ScInN2 (R-3m), -0.75% uniaxial strain along [0001] by HSE03 → computed smallest direct gap 3.595 eV